orthorhombic CaGaO₄Tl (space group Cmcm, #63) was studied in r²SCAN, where its average partial charge on thallium by Bader partitioning equals 1.49 e, its average partial charge on calcium by Bader partitioning equals 1.61 e, its average partial charge on gallium by Bader partitioning equals 1.89 e and its average partial charge on oxygen by Bader partitioning equals -1.25 e.

Within r2SCAN+rVV10, triclinic C₁₁H₈BrNO₃ (space group P-1, #2) is found to have an electron effective mass mn* (density of states) of 8.5 m₀, a Nc at 300 K of 6.2e+20 per cm³, an energy separation between the two lowest conduction bands of 0.11 eV, a hole DOS effective mass of 18 m₀, an effective density of states for holes at T = 300 K of 1.9e+21 per cm³ and an energy separation between the two highest valence bands of 0.11 eV.

orthorhombic Al₃PtSr (space group Pnma, #62) was studied in r²SCAN, where its formation energy from the elements equals -0.7 eV/atom.

Within r²SCAN, the 119Sn Mössbauer spectrum of orthorhombic Ga₃RhScSn₂Y₂ (space group Amm2, #38) is found to have a δIS (Sn, rel. to CaSnO₃ or SnO₂) of 1.82 mm/s, a Sn Mössbauer ΔEQ of 1.38 mm/s, a tin electric field gradient (Vzz) of -16.6 ×10²¹ V/m² and a ηQ(Sn) of 0.07.

orthorhombic AlCl₂CrO₂ (space group Pmm2, #25) was studied in r2SCAN+U+rVV10 shifted to the HSE06 gap, where its refractive index n along [100] at λ = 589 nm equals 1.97, its nb(589 nm) equals 1.88 and its nc(589 nm) equals 1.91.

Within r2SCAN+U+rVV10, trigonal Cl₆CsNiRu (space group P312, #149) is found to have an E above hull of 58 meV atom⁻¹ and a D_calc of 3.26 g/cm^3.

Within r²SCAN, monoclinic AlCr₂Na₃S₆ (space group C2/m, #12) is found to have an electron effective mass mn* (density of states) of 2.7 m₀, a Nc at 300 K of 1.1e+20 per cm³, a gap to the next-higher conduction band in the same spin channel of 0.12 eV, an absolute energy difference between the majority- and minority-spin conduction band edges of 0.23 eV, a hole effective mass of 3.1 m₀ and a hole DOS effective mass of 3.8 m₀.

Within r2SCAN+rVV10, triclinic C₁₀F₁₄NNa (space group P-1, #2) is found to have an average partial charge on sodium by Bader partitioning of 0.90 e, an average partial charge on carbon by Bader partitioning of 0.97 e, an average partial charge on nitrogen by Bader partitioning of -1.23 e and an average partial charge on fluorine by Bader partitioning of -0.67 e.

tetragonal Bi₄FePd₁₅ (space group P4/mmm, #123) was studied in r²SCAN, where its DOS at EF with SOC equals 0.57 per eV per atom.

Within r²SCAN, LuNi2Ge2 (space group I4/mmm) is found to have a Lu 5d PDOS per atom integrated over occupied states of 2.2, a mean energy of the filled lutetium 5d states measured from the Fermi level of -3.18 eV, a Lu 4f PDOS per atom integrated over occupied states of 14, a mean energy of the filled lutetium 4f states measured from the Fermi level of -5.19 eV, a Ni 3d PDOS per atom integrated over occupied states of 8.9 and a mean energy of the filled nickel 3d states measured from the Fermi level of -2.17 eV.

orthorhombic AlSc₂Zn₃ (space group Fmmm, #69) was studied in r²SCAN, where its aluminum electric field gradient (Vzz) equals 2.90 ×10²¹ V/m², its ηQ(Al) equals 0.03, its magnitude of CQ(Al) equals 10.3 MHz and its highest ν_NQR(Al) equals 3.08 MHz.

orthorhombic CsS₃ScZn (space group Cmcm, #63) was studied in r2SCAN+rVV10, where its mh* along a equals 0.33 m₀, its hole mass parallel to the c-axis equals 1.4 m₀ and its hole mass along the b-axis equals 9.0 m₀.

Within r²SCAN, orthorhombic CrMg₁₄Sn (space group Amm2, #38) is found to have a Cr 3d PDOS per atom integrated over occupied states of 5.1, a mean energy of the filled chromium 3d states measured from the Fermi level of -1.90 eV, a Sn 5s PDOS per atom integrated over occupied states of 1.8, a mean energy of the filled tin 5s states measured from the Fermi level of -7.55 eV, a Sn 5p PDOS per atom integrated over occupied states of 4.0 and a mean energy of the filled tin 5p states measured from the Fermi level of -3.00 eV.

cubic HfK₂O₆W (space group Fm-3m, #225) was studied in r²SCAN, where its average volume per atom equals 13 Å³/atom.

β-Ba₃Ge₄ (space group P4₂/mnm, #136) was studied in r2SCAN + SOC, where its spin splitting of the valence band equals 0.00 meV, its VB spin-splitting coefficient α equals 0.00 eV Å, its spin-orbit-induced spin splitting in the conduction band equals 0.00 meV and its k-linear conduction-band spin-splitting coefficient equals 0.00 eV Å.

tetragonal As₂CdO₈Th (space group I-4m2, #119) was studied in r²SCAN, where its ⟨V_Bader⟩(Cd) equals 13.7 Å^3, its ⟨V_Bader⟩(Th) equals 16.8 Å^3, its ⟨V_Bader⟩(As) equals 7.7 Å^3 and its ⟨V_Bader⟩(O) equals 15.0 Å^3.

Within r2SCAN+rVV10, monoclinic C₁₂H₁₇NO₆ (space group P2₁, #4) is found to have an E above hull of 148 meV atom⁻¹, an E_coh per atom of 4.73 eV/atom and a D_calc of 1.50 g/cm^3.

Within HSE, monoclinic Ba₃Eu₂MoO₉ (space group C2/m, #12) is found to have a computed smallest valence-to-conduction band separation at the same k-point of 2.97 eV.

tetragonal Ga₃La₂Ni₄Pd (space group P-4m2, #115) was studied in r²SCAN, where its average volume per atom equals 17 Å³/atom.

Within r2SCAN+rVV10, tetragonal Bi₄Ca₂Sb (space group I4/mmm, #139) is found to have a L* (CIELAB colour) of 89, a CIELAB a* of -1, a CIE b* of 14 and a chroma in the CIE L*a*b* colour space of 14.

Within r²SCAN, orthorhombic GeNiU (space group Pnma, #62) is found to have a DOS at EF with SOC of 0.72 per eV per atom.

tetragonal F₂HMgRb (space group P4/mmm, #123) was studied in r²SCAN, where its average volume per atom equals 14 Å³/atom.

tetragonal ordered Li₂AuIn₀.₅Al₀.₅ (space group P-4m2, #115) was studied in r²SCAN, where its spectral width of the indefinite-permittivity range equals 0.00 eV and its mean interband ε″ (800–2500 nm) equals 23.

orthorhombic ClH₂LuO₂ (space group Pnma, #62) was studied in r2SCAN+rVV10, where its minimum O–H interatomic distance equals 0.97 Å, its minimum Lu–O interatomic distance equals 2.28 Å and its minimum H–Cl interatomic distance equals 2.44 Å.